Simulation summary

crystal & symmetry & system & method & remark & result \\
\hline
HfNbTi3C5 & R3m & neutral H_i center, supercell size: 40 atoms & r2SCAN+rVV10 & - & DOS within ~0.4 eV of EF 0.215 states/eV per atom \\
Y5Bi4Te & I4/m & neutral Te-on-Y antisite (next to 4 Bi and 2 Te), 30-atom cell, from the pure elements & HSE06 & doubtful: it includes the strain energy of another functional's geometry & ΔEf 4.1 eV \\
PtCu6 & R-3 & (11-20) surface plane, 10.2 Å thin film & r2SCAN & - & avg. NN distance rNN 2.479 Å; height difference between the highest and lowest nuclei in the film 9.323 Å; shortest nearest-neighbor distance 2.399 Å \\
AgHS & Aem2 & sheet, 2 layers & HSE06+D3 & - & calculated energy band gap 3.4 eV \\
Ta2NbMo2S10 & Cm & 2D sheet, 2 monolayers & BEEF-vdW & - & WF 6.2 eV \\
Ag10In3SnSb2 & Pm & neutral In_Ag center (site 3 of 10), supercell size: 32 atoms & PBEsol & - & DOS within ~0.4 eV of EF 0.324 states/eV per atom \\
Ba2LaRuO6 & P-1 & - & PBEsol+DMFT & not the ground state & maximum long-time d-shell magnetic moment in the paramagnetic phase 2.394 μB; largest instantaneous d-shell magnetic moment 2.706 μB \\
Ba2TiNbO6 & Fm-3m & neutral V_Ba center, 40-atom supercell, referenced to the pure elements & PBEsol & - & ΔEf 4.0 eV \\